{"formula": "ferroelectric orthorhombic HfO2", "case": "nitrogen dopant on an oxygen site paired with a silicon dopant on a hafnium site (NO–SiHf), charge 0, spin 1/2, on the O site with 3 Hf at a mean 2.10 Å, about C1 symmetry, nucleus: Hf with 6 O at 2.10 to 2.22 Å and 1 N at 2.24 Å, 2.24 Å from the atom with the most spin", "xc": "PBEsol on HSE06 geometries", "remark": "this charge is never the stable one; the electron may be partly the host's own; the isotropic part lacks core polarization", "¹⁷⁷Hf Fermi contact hyperfine interaction [MHz]": -16.9, "axial part (A∥ − A_iso)/2 of the ¹⁷⁷Hf hyperfine tensor [MHz]": -0.47}